Computed values

r2SCAN meta-GGA predicts that Pb4HfSn2TeO13 [P21] has a magnetic moment per atom of 0.00 μB per atom. r2SCAN with independent particles and G0W0's gap, at 589 nm predicts that α-PbO2-type SnO2 [Pbcn] has a double refraction at 589 nm (if that is longer than the direct-gap wavelength) of 0.034 and a refractive index at 589 nm (for photon energies below the direct gap) of 1.96. r2SCAN meta-GGA gives t-lanthanum orthovanadate a density ρ of 4.62 g/cm³, a decomposition energy ΔEd (compound minus competing phases) of -172 meV per atom and a crystal binding energy relative to isolated atoms of 6.61 eV per atom. r2SCAN+rVV10 predicts that BaCl6Cs2Pb [P21/c] has a K0 of 20 GPa. r2SCAN meta-GGA predicts that ZnTcO3 [Pca21] has a shear modulus G of 84 GPa and an E-modulus of 223 GPa. r2SCAN+rVV10 gives AsBiCdSr2 [Cmc21] a magnetic moment per atom of 0.00 μB per atom. HSEsol predicts that CaO4Sb2 [C2/m] has a calculated lowest direct bandgap of 4.05 eV, a density ρ of 4.98 g/cm³ and a decomposition energy ΔEd (compound minus competing phases) of 19 meV per atom. vdW-DF3-opt2 gives KTa2RuTe3 [Pm] a ΔHf of -0.46 eV per atom.